Simulation summary

Task: estimate the PBEsol result for 27R-SiC (+1.6% equibiaxial strain in (0001)).
Answer: static dielectric constant 11
As measured, unstrained SiC (phase not stated) has a static permittivity of 10.03.

Task: estimate the PBEsol result for hexagonal LaScGa4 (P6/mmm, hexagonal).
Answer: bulk elastic modulus 81 GPa